Calculated properties

Q: What does ωB97X-D3(BJ) give for the gas-phase Hhfac-elimination reaction Ir(hfac)(CO)2 + HCl → IrCl(CO)2 + Hhfac (Hhfac: hexafluoroacetylacetone (enol), hfac: hexafluoroacetylacetonate)?
A: The length of the newly formed Ir–Cl bond in the first product is 2.23 Å, the MBO of the newly formed Ir–Cl bond in product 1 is 0.98, the charge on Ir in the first product from Hirshfeld population analysis is 0.11 e, the distance between the newly bonded H and O atoms in the second product is 0.99 Å and the MBO of the newly formed H–O bond in product 2 is 0.88.